Computed values

formula & case & functional & shortest distance from the molecule's H to the surface's Ti [Å] & net Bader charge of the adsorbed molecule [e] \\
\hline
clean TiN(100) surface & H2 adsorbed on a full inhibitor layer of benzenethiol (bound by PhSH → C6H5S* + ½ H2; 2.8 per nm²), slab cell with a surface area of 1.78 nm² & r2SCAN+rVV10 & 2.14 & -0.02 \\